Calculated properties

Compound; Symmetry; System; Theory; Remark; Formation energy [eV]
ordered Ba₀.₅Sr₀.₅Mg₂; F4̄3m, no. 216; V_{Sr}⁰ defect, pure-element reservoirs, 24-atom supercell; r2SCAN meta-GGA; doubtful; 1.68